Computed values

Ca₅Ir₃O₁₂ in P6̄2m, no. 189, Mn_Ir center, 1 in 6 by TM (remark: doubtful: the cells may be in different spin or electronic states, so their differences needn't come from the stated change) → electronic density of states near the Fermi level (within about 0.4 eV) 0.301 states/eV per atom
ordered Ga₂.₅Al₀.₅NAs₂ in Cm, no. 8, C_N center (site 1 of 2), 1 in 6 by PBEsol (remark: doubtful: it relaxed to a cell whose proportions differ from the given one's by over 8%) → electronic density of states near the Fermi level (within about 0.4 eV) 0.121 states/eV per atom
CsCaI₃(101̄0) in R3̄c, no. 167, 5.0 Å film by HSE06 → calculated E_gap 5.00 eV
GdCd₂(112̄0) in P6/mmm, no. 191, 7.4 Å film by HSE06 (remark: doubtful: it includes the strain energy of another functional's geometry) → γ_surf 1.04 J/m²
Mg₂BiN in R3̄m, no. 166 by PBEsol → ΔH_f -0.60 eV/atom
BaCaZnAs₂ in Cmc2₁, no. 36 by PBEsol → electron effective mass m* 0.28 m₀
HfTi4MoN6 in C2/m by r2SCAN → average volume per atom 10.0 Å^3/atom
PtPd₃(112̄0) in P6̄m2, no. 187, 4.1 Å film by PBEsol → electronic density of states near the Fermi level (within about 0.2 eV) 2.364 states/eV per atom